Calculations on LaGa2Ge2 [P-3m1] with PET-OMat-S (machine-learned potential) yield a volume of 23.3 Å³/atom. With DFT-PBEsol, we obtain for the point defect Pt_Rh in SrRhZnIn [R3m] (site fraction 1/8) a substitution energy of -0.80 eV. Calculations on a (100)-oriented BaMnPF surface [P4/nmm] (7.9 Å thick film) with DFT-HSE06 yield a theoretical band gap of 0.00 eV. With DFT-PBEsol, we obtain for KRbTiBrCl5 [Imm2] a volume of 27.2 Å³/atom. Calculations on the point defect Cl_P in V3P [Pm-3n] (site fraction 1/8) with PBEsol+DMFT yield a largest lasting moment of a d shell in the paramagnet of 0.118 μB and a largest instantaneous moment of a d shell of 1.855 μB. Calculations on the point defect Nb_Zr in a sheet of Hf2ZrS4Se2 (site fraction 1/4) with DFT-HSE06 yield an ionization energy of 6.19 eV. Calculations on the point defect Y_Ca (8-fold site) in Ca4IrO6 [R-3c] (site fraction 1/16) with DFT-PBEsol yield a substitution energy of -1.83 eV. Calculations on the point defect N_O (4-fold site) in Ba2LaSbO6 [C2/m] (site fraction 1/24) with DFT-HSE06 yield a theoretical widest gap near the Fermi level of 2.610 eV, a theoretical gap between filled and empty levels of 2.441 eV, a net spin moment of the cell of 1 μB and a largest spin moment on one atom of 0.710 μB. Calculations on a (001)-oriented SrMgSn surface [Pnma] (17.5 Å thick film) with HSEsol yield an ionization energy of 2.43 eV. With DFT-r2SCAN, we obtain for TiNiCu2 [P21/m] a density of states within about 0.2 eV of the Fermi level of 0.601 states/eV per atom. With DFT-HSE06, we obtain for Zn4SeTe2S [Cm] (remark: doubtful: it includes the strain energy of another functional's geometry) an energy of mixing from Zn4SeTe3 and Zn4SeS3 in the Cm structure of 33.16 meV/atom. With r2SCAN+rVV10, we obtain for a neutral P interstitial in KNa2P [Pmmn] (32-atom cell) a theoretical widest gap near the Fermi level of 0.247 eV and a theoretical gap between filled and empty levels of 0.247 eV.